DFT results

| Formula | Space group | Case | Method | Remark | Result | observed |
|---|---|---|---|---|---|---|
| rhombohedral ordered In₀.₅GaAl₀.₅O₃ | R3, no. 146 | - | PBEsol+D3(BJ) | doubtful: it includes the strain energy of another functional's geometry | formation energy -2.2 eV per atom | - |
| monoclinic AuPt | Pm, no. 6 | - | PET-OMAD-S (machine-learned potential) | - | volume 16 Å³ per atom | - |
| Pb2TiSnO6 | P4/mmm | - | r2SCAN | - | calculated band gap 2.2 eV | - |
| hexagonal ordered Sn₀.₅Si₀.₅C | P6₃mc, no. 186 | - | LDA | - | mean electron effective mass 0.36 electron masses | - |
| rhombohedral BiNbLi₂O₆ | R3, no. 146 | - | SevenNet-l3i5 (machine-learned potential) | without LO-TO splitting | highest zone-center phonon frequency 687 cm⁻¹ | - |
| trigonal SiC (carborundum) | P3m1, no. 156 | +1.5% biaxial strain in the (10-10) plane | PBEsol | - | calculated smallest direct gap 2.714 eV | unstrained SiC (cubic, F-43m): smallest direct gap 6.0 eV (300 K) |
| InSe (indium(II) selenide) | - | 2D form | LDA (VWN) | - | mean electron effective mass 0.30 electron masses | - |
| monoclinic ordered Cd₀.₅Zn₀.₅Se | Cm, no. 8 | - | PBEsol | - | hole mass (harmonic mean over directions) 0.192 m_e | - |
| rhombohedral ordered Sn₀.₁₂₅Si₀.₈₇₅ | R3, no. 146 | - | PET-OMat-S (machine-learned potential) | - | volume 20 Å³ per atom | - |
| rock-salt CaS | Fm-3m | -0.75% biaxial strain in the (001) plane | PBE+D3 | doubtful | mean electron effective mass 0.41 electron masses | - |
| hexagonal Ni₂V₃Sm | P6/mmm, no. 191 | - | PBE | - | lattice constant a 9.061 Å; lattice constant c 4.022 Å | - |
| orthorhombic TaHf₅N₆ | Amm2, no. 38 | +1.6% biaxial strain in the (001) plane | PBE | - | volume 12 Å³ per atom | - |
| Cd3Mn2O5 | P-1 | - | r2SCAN | - | largest spin moment on one atom 4.510 μB | - |
| orthorhombic Zr₂LaNaO₆ | Amm2, no. 38 | - | MACE-MPA-0 (machine-learned potential) | - | volume 15 Å³ per atom | - |
| rhombohedral ordered Sn₀.₅Ge₀.₂₅Si₀.₂₅O₂ | R3m, no. 160 | - | PET-MAD-S 1.6 (machine-learned potential) | without LO-TO splitting | highest zone-center phonon frequency 1122 cm⁻¹ | - |
| tetragonal Pd₂CoFe₂ | I4mm, no. 107 | - | PET-OMat-S (machine-learned potential) | - | elastic constant C44 84.03 GPa; Poisson's ratio (Hill average) 0.357; longitudinal speed of sound in a polycrystal 4.808 km/s; transverse speed of sound in a polycrystal 2.269 km/s; elastic Debye temperature 320.8 K | - |